wurtzite ZnO with Y on 4.17% of the cation sites and compensating vacancies on 2.08% of the cation sites, stress-free, one quasi-random Zn45Y2O48 cell, uniform polarization reversal through the layered hexagonal structure / DFT-r2SCAN (remark: the same calculation in r2SCAN+rVV10 missed its lab check; includes an atom's hop to another site; real films switch at far lower fields) / intrinsic switching field from the maximum slope of the energy path, forward 19.8 MV/cm / intrinsic coercive field from max. dE/dP along the path, backward switching 19.3 MV/cm
Hf₀.₅Zr₀.₅O₂:Sr (Pca2₁, 3.12% cation-site substitution, 1.56% of O sites vacant for charge balance), film orientation (001), biaxial strain -3%, one Zr₁₆Hf₁₅SrO₆₃ SQS, switching path: uniform, via tetragonal / r2SCAN+rVV10 (remark: this method missed its lab check; real films switch at far lower fields) / intrinsic switching field from the maximum slope of the energy path, forward 11.6 MV/cm / intrinsic coercive field from max. dE/dP along the path, backward switching 6.3 MV/cm
HfO₂:Gd (Pca2₁, 6.25% cation-site substitution, 1.56% of O sites vacant for charge balance), Hf₃₀Gd₂O₆₃ SQS (one configuration), (111) film strained biaxially by -1%, collective polarization reversal, anions crossing the cation planes, Pbcm-mediated / DFT-r2SCAN (remark: the same calculation in r2SCAN+rVV10 missed its lab check; real films switch at far lower fields) / intrinsic switching field from the maximum slope of the energy path, forward 18.5 MV/cm / intrinsic coercive field from max. dE/dP along the path, backward switching 18.4 MV/cm
wurtzite Zn0.67Mg0.33O with Al on 4.17% of the cation sites and compensating vacancies on 2.08% of the cation sites, stress-free, one quasi-random Zn29Mg16Al2O48 cell, uniform polarization reversal through the layered hexagonal structure / r2SCAN+rVV10 (remark: this method missed its lab check; real films switch at far lower fields) / intrinsic switching field from the maximum slope of the energy path, forward 11.2 MV/cm / intrinsic coercive field from max. dE/dP along the path, backward switching 9.6 MV/cm
polar orthorhombic (Pca21) Hf0.5Zr0.5O2 with N on 3.12% of the anion sites and F on 3.12% of the anion sites, stress-free, one quasi-random Hf16Zr16O60N2F2 cell, uniform polarization reversal with the polar and spacer layers swapping roles / DFT-r2SCAN (remark: the same calculation in r2SCAN+rVV10 missed its lab check; real films switch at far lower fields) / intrinsic switching field from the maximum slope of the energy path, forward 14.4 MV/cm / intrinsic coercive field from max. dE/dP along the path, backward switching 7.4 MV/cm
polar orthorhombic (Pca21) ZrO2 with uncompensated vacancies on 1.56% of the O sites, (111) film at +2% biaxial strain, Zr32O63 cell, uniform polarization reversal through the tetragonal structure / DFT-PBEsol (remark: the same calculation in r2SCAN+rVV10 missed its lab check; real films switch at far lower fields) / intrinsic switching field from the maximum slope of the energy path, forward 8.5 MV/cm / intrinsic coercive field from max. dE/dP along the path, backward switching 8.1 MV/cm
HfO₂:Sr (Pca2₁, 3.12% cation-site substitution, 1.56% of O sites vacant for charge balance), (001) film, +2% biaxial strain, Hf₃₁SrO₆₃ SQS cell, homogeneous polarization switching with polar and spacer layers interchanged / DFT-r2SCAN (remark: the same calculation in r2SCAN+rVV10 missed its lab check; real films switch at far lower fields) / intrinsic switching field from the maximum slope of the energy path, forward 22.1 MV/cm / intrinsic coercive field from max. dE/dP along the path, backward switching 13.2 MV/cm
polar orthorhombic (Pca21) Hf0.5Zr0.5O2 with Sr on 6.25% of the cation sites and compensating vacancies on 3.12% of the O sites, (001) film at +2% biaxial strain, one quasi-random Hf15Zr15Sr2O62 cell, uniform polarization reversal with oxygen crossing the cation planes, through Pbcm / DFT-PBEsol (remark: the same calculation in r2SCAN+rVV10 missed its lab check; real films switch at far lower fields) / intrinsic switching field from the maximum slope of the energy path, forward 16.7 MV/cm / intrinsic coercive field from max. dE/dP along the path, backward switching 16.8 MV/cm
HfO₂:Er (Pca2₁, 6.25% cation-site substitution, 1.56% of O sites vacant for charge balance), film orientation (001), biaxial strain -2%, one Hf₃₀Er₂O₆₃ SQS, switching path: uniform, via tetragonal / r2SCAN+rVV10 (remark: this method missed its lab check; real films switch at far lower fields) / intrinsic switching field from the maximum slope of the energy path, forward 15.6 MV/cm / intrinsic coercive field from max. dE/dP along the path, backward switching 11.7 MV/cm
polar orthorhombic HfO₂ (space group Pca2_1) with 6.25% of the cations replaced by Y and 3.12% of the anions replaced by H, zero stress, single Hf₃₀Y₂O₆₂H₂ SQS, homogeneous polarization switching via Pbcm, O ions crossing the cation planes / DFT (LDA) (remark: the same calculation in r2SCAN+rVV10 missed its lab check; real films switch at far lower fields) / intrinsic switching field from the maximum slope of the energy path, forward 20.6 MV/cm / intrinsic coercive field from max. dE/dP along the path, backward switching 20.7 MV/cm
polar orthorhombic (Pca21) HfO2 with Y on 12.5% of the cation sites and compensating vacancies on 3.12% of the O sites, (111) film at -2% biaxial strain, one quasi-random Hf28Y4O62 cell, uniform polarization reversal with oxygen crossing the cation planes, through Pbcm / DFT-r2SCAN (remark: the same calculation in r2SCAN+rVV10 missed its lab check; real films switch at far lower fields) / intrinsic switching field from the maximum slope of the energy path, forward 20.5 MV/cm / intrinsic coercive field from max. dE/dP along the path, backward switching 27.4 MV/cm
wurtzite ZnO with Cd on 25% of the cation sites, (0001) film at +3% biaxial strain, one quasi-random Zn36Cd12O48 cell, uniform polarization reversal through the layered hexagonal structure / r2SCAN+rVV10 (remark: this method missed its lab check; real films switch at far lower fields) / intrinsic switching field from the maximum slope of the energy path, forward 13.9 MV/cm / intrinsic coercive field from max. dE/dP along the path, backward switching 13.7 MV/cm